Calculated properties

Formula; Case; Functional; Remark; Nearest-neighbor distance of W [Å]
an extra W atom in porous organosilicate glass (SiCOH) with two methyl groups to three Si; charge 0, mean over cells' lowest sites; r2SCAN; "this method missed its lab check; the glass is a bond-switching model"; 1.69